Compound; Space group; Case; Functional; Result
Y2GaTe; R-3m; -; PET-OMAD-S (machine-learned potential); ΔE_f -0.99 eV atom⁻¹
Sc2ZnO4; R3m; oxygen-site sulfur (site 2 of 4), substituted fraction x = 1/16; r2SCAN; energy of substitution 3.60 eV
LaScGa6; P4/mmm; gallium-site germanium (next to 8 Ga, 2 La and 2 Sc), substituted fraction x = 1/24; PBEsol; energy of substitution -0.07 eV
(100)-oriented Cs2TiBr5I surface; I4mm; 15.3 Å slab; r2SCAN; ionization potential (IP) 6.33 eV